Computed values

- (100)-oriented monoclinic KAuBr3 surface (C2/m, No. 12), 5.4 Å film: HISS electron affinity 4.9 eV
- Sc3CuAl2, (101) thin film, about 12 Å thick ({310} on the underlying cubic axes), with Mg for the outermost Al: HSEsol calculated band gap 0.0 eV
- triclinic CdIn5Ga2As6Sb2 (P1, No. 1), close pair: DFT-PBEsol (remark: doubtful) interaction energy of the pair (negative for attraction) 0.082 eV
- Cr4AlTe8 (F-43m): MACE-MPA-0 (machine-learned potential) longitudinal speed of sound in a polycrystal 3.170 km/s, transverse speed of sound in a polycrystal 1.716 km/s, elastic Debye temperature 187.6 K